Computed values

crystal  case  method  remark  result
amorphous SiO₂ surface with an OH density of 4.1 nm⁻²  reaction OH* + Hthd → thd* + H2O (Hthd = 2,2,6,6-tetramethyl-3,5-heptanedione (enol)), cell footprint 1.45 nm², gas pressure set to 10 Pa  transition-state theory on HSE06-D3(BJ)//r2SCAN+rVV10  r2SCAN+rVV10 missed its lab check on sticking probabilities; one patch of a glass that a learned potential made; the slab has a lower form  log10(r_net / s⁻¹) per site at 150 °C, competing reactions neglected -3.5; log10(r_net / s⁻¹) per site at 250 °C, competing reactions neglected -2.9; log10(r_net / s⁻¹) per site at 350 °C, competing reactions neglected -2.9; log10(r_net / s⁻¹) per site at 450 °C, competing reactions neglected -2.8
amorphous Al₂O₃ surface with an OH density of 7.2 nm⁻²  reaction [C4H10O3P]* + Mo(cht)(CO)3 → [C4H10O3P]Mo(cht)(CO)2* + CO (Mo(cht)(CO)3 = tricarbonyl(cycloheptatriene)molybdenum) at a full inhibitor layer of butylphosphonic acid (bound by BuPO3H2 + OH* → PC4H10O3* + H2O; 5.4 per nm²), less one molecule per cell,, cell footprint 1.11 nm², gas pressure set to 10 Pa  transition-state theory on rev-vdW-DF2//r2SCAN+rVV10  not checked against measurements; an unconfirmed saddle; one patch of a glass that a learned potential made; the reference layer relaxed to a lower form; the separated products may be too high; the slab has a lower form; with estimated vibrations  log10(r_net / s⁻¹) per site at 150 °C, competing reactions neglected -22.6; log10(r_net / s⁻¹) per site at 250 °C, competing reactions neglected -18.5; log10(r_net / s⁻¹) per site at 350 °C, competing reactions neglected -15.8
amorphous HfO2 with 6.7 OH per nm²  reaction [C3H7O]* + HfCp(NMe2)3 → NMe2* + [C3H7O]Hf(C5H5)(NMe2)2 (HfCp(NMe2)3 = (cyclopentadienyl)tris(dimethylamido)hafnium) at a full inhibitor layer of isopropanol (bound by iPrOH + OH* → C3H7O* + H2O; 5.0 per nm²), 1.19 nm² cell, gas at 10 Pa  transition-state theory on r2SCAN+rVV10  not checked against measurements; from a constrained structure, not a true saddle; one patch of a glass that a learned potential made; the final products' energy is unknown; with estimated vibrations  log10(r_net / s⁻¹) per site at 150 °C, competing reactions neglected -57.3; log10(r_net / s⁻¹) per site at 250 °C, competing reactions neglected -47.7; log10(r_net / s⁻¹) per site at 350 °C, competing reactions neglected -41.2
a-Si₃N₄ slab terminated by NH₂ (4.3 nm⁻²) and NH (4.3 nm⁻²)  reaction [CH3O3S]* + Hf(NMe2)4 → NMe2* + [CH3O3S]Hf(NMe2)3 (Hf(NMe2)4 = tetrakis(dimethylamido)hafnium) at a full inhibitor layer of methanesulfonic acid (bound by MeSO3H + NH2* → CH3SO3* + NH3; 3.4 per nm²), less one molecule per cell,, cell footprint 1.16 nm², gas pressure set to 10 Pa  transition-state theory on rev-vdW-DF2//r2SCAN+rVV10  not checked against measurements; an unconfirmed saddle; its edge-sharing tetrahedra may be unusually reactive; one patch of a glass that a learned potential made; the separated products may be too high; the slab has a lower form; with estimated vibrations  log10(r_net / s⁻¹) per site at 150 °C, competing reactions neglected -20.4; log10(r_net / s⁻¹) per site at 250 °C, competing reactions neglected -18.0; log10(r_net / s⁻¹) per site at 350 °C, competing reactions neglected -16.3
clean Ru(0001)  reaction AlEt3 → AlEt2* + Et* (AlEt3 = triethylaluminium) at a full inhibitor layer of aniline (bound by aniline → C6H6N* + ½ H2; 1.9 per nm²), less one molecule per cell,, cell footprint 1.57 nm², gas pressure set to 10 Pa  transition-state theory on r2SCAN+rVV10  not checked against measurements; an unconfirmed saddle; the product can fall back, so it assumes a further step that takes 1 s; with estimated vibrations  log10(r_net / s⁻¹) per site at 150 °C, competing reactions neglected 2.3; log10(r_net / s⁻¹) per site at 250 °C, competing reactions neglected 1.8; log10(r_net / s⁻¹) per site at 350 °C, competing reactions neglected 1.6
clean W(110)  reaction HfCpCl3 → C5H4Cl3Hf* + H* (by C-H scission; HfCpCl3 = trichloro(cyclopentadienyl)hafnium) at a full inhibitor layer of acetic acid (bound by AcOH → C2H3O2* + ½ H2; 7.4 per nm²), less one molecule per cell,, cell footprint 1.48 nm², gas pressure set to 10 Pa  transition-state theory on rev-vdW-DF2//r2SCAN+rVV10  not checked against measurements; from a constrained structure, not a true saddle; the final products' energy is unknown; with estimated vibrations  log10(r_net / s⁻¹) per site at 150 °C, competing reactions neglected -44.2; log10(r_net / s⁻¹) per site at 250 °C, competing reactions neglected -36.1; log10(r_net / s⁻¹) per site at 350 °C, competing reactions neglected -30.6
clean (100)-oriented TiN surface  reaction [C2H5O]* + MoO2Cl2 → Cl* + [C2H5O]MoO2Cl at a full inhibitor layer of ethanol (bound by EtOH → C2H5O* + ½ H2; 6.7 per nm²), less one molecule per cell,, cell footprint 1.78 nm², gas pressure set to 10 Pa  transition-state theory on optB88-vdW//r2SCAN+rVV10  not checked against measurements; its electronic state is in doubt; no saddle was found; the adsorbed product is only the whole precursor, with a bridging ligand; the products lie above the transition state; with estimated vibrations  log10(r_net / s⁻¹) per site at 250 °C, competing reactions neglected -16.0; log10(r_net / s⁻¹) per site at 400 °C, competing reactions neglected -7.9; log10(r_net / s⁻¹) per site at 550 °C, competing reactions neglected -2.8
clean Cu(111)  reaction [C2H3O2]* + HfCp2Cl2 → Cl* + [C2H3O2]Hf(C5H5)2Cl* (HfCp2Cl2 = dichlorobis(cyclopentadienyl)hafnium) at a full inhibitor layer of acetic acid (bound by AcOH → C2H3O2* + ½ H2; 6.7 per nm²), cell footprint 1.48 nm², gas pressure set to 10 Pa  transition-state theory on r2SCAN+rVV10  not checked against measurements; a higher saddle may lie on the way; a surface atom is drawn up, over an unknown barrier; an unconfirmed saddle; the product can fall back, so it assumes a further step that takes 1 s; with estimated vibrations  log10(r_net / s⁻¹) per site at 150 °C, competing reactions neglected -22.9; log10(r_net / s⁻¹) per site at 250 °C, competing reactions neglected -21.2; log10(r_net / s⁻¹) per site at 350 °C, competing reactions neglected -20.1